Computed values

We ran HSE06 ΔSCF on r2SCAN+rVV10 geometries on a C atom (in CH3; bonded to 3 H, and to 2 Zn of the surface) of the adsorbed product of the step AlMe2* → AlMe* + Me* (earlier: AlMe3 monomer dissociates at its bond to Me) on clean amorphous InGaZnO4 surface (surface coverage 0.86 nm⁻²) (remark: not checked against measurements; one small patch, and a learned potential made the glass; the product may have lower forms) and found that its C 1s binding energy shift relative to C bonded to 3 H and Al in gas-phase trimethylaluminum is 0.58 eV.

When an O atom (in Cl2HMoO2; bonded to Mo, and to 2 Si of the surface) of reacted MoO2Cl2 (split into Cl2MoO (on H and Si) and O (on Si)) on hydrogen-terminated silicon (111) with one hydrogen atom on each outermost silicon atom (surface coverage 0.87 nm⁻²) is calculated with PBEsol ΔSCF on r2SCAN+rVV10 geometries (remark: not checked against measurements; other products may be lower), the O 1s CLS vs. Mo-bonded O in gas-phase MoO2Cl2 is -1.85 eV.

When the reaction O-H* + SiPh(OMe)3 → O-SiPh(OMe)2* + MeOH (SiPh(OMe)3 = trimethoxy(phenyl)silane) on OH-terminated amorphous SiO2 (4.1 OH nm⁻²) (supercell area of 1.45 nm²) is calculated with rev-vdW-DF2//r2SCAN+rVV10 (remark: not checked against measurements; one patch of a glass that a learned potential made; the slab has a lower form), the ΔE_rxn (separated reactants → adsorbed products) is -1.30 eV, the E(separated products) − E(separated reactants) is -0.85 eV and the E_des of the gaseous product is 0.46 eV.

We ran r2SCAN+rVV10 on fluorinated m-HfO2(-111) (18.3 F/nm²) with adsorbed GeCl4 (coverage 0.76 × 10¹⁴ cm⁻², molecular state) (remark: the surface is metastable, as it has a lower form) and found that its Q_Bader(adsorbate), net is 0.04 e and its vacuum level shift upon adsorption is -0.14 eV.

When a C atom (bonded to F and 2 C, and to Ru of the surface; C-F 1.41 Å, C-C 1.44 to 1.47 Å, C-surface Ru 2.14 Å) of intact adsorbed hexafluorobutadiene on pristine Ru(0001) (surface coverage 0.99 nm⁻²) is calculated with RPBE ΔSCF on r2SCAN+rVV10 geometries (remark: not checked against measurements), the core-level C 1s binding-energy shift (relative to C bonded to 2 C and F in gaseous C4F6, after adding the adsorbate-free surface's work function) is -2.90 eV.

When interstitial H in YAl3N4 (Cm) (an ordered alloy) is calculated with DFT (r2SCAN), the nearest-neighbor H-N distance (charge state +1) is 1.03 angstrom and the nearest-neighbor H-Al distance (charge state -1) is 1.76 angstrom.

We ran rev-vdW-DF2//r2SCAN+rVV10 on the reaction Mo(CO)6 → Mo(CO)5* + CO* at a full inhibitor layer of trimethoxy(phenyl)silane (bound by SiPh(OMe)3 → SiC9H13O3* + ½ H2; 1.3 per nm²), less one molecule per cell, on bare Mo(110) (1.54 nm² cell) (remark: not checked against measurements) and found that its ΔE_rxn (separated reactants → adsorbed products) is -5.74 eV.

We ran RPBE-D3//r2SCAN+rVV10 on Cl2 adsorbed on amorphous Al2O3 with 7.2 OH per nm² (coverage 0.90 per nm², intact) (remark: not checked against measurements; one small patch, and a learned potential made the glass; the surface is metastable, as it has a lower form) and found that its adsorption energy, defined as E(adsorbate/surface) − E(surface) − E(free adsorbate) is -0.56 eV.

When the gas-phase dissociative ionization e⁻ + EtPO3H2 → CH3CH2PO2OH + H⁺ + 2 e⁻ (parent molecule: ethylphosphonic acid) is calculated with CCSD(T)//ωB97X-D3(BJ) (remark: not checked against measurements), the reaction threshold energy from thermochemistry at 0 K is 18.52 eV.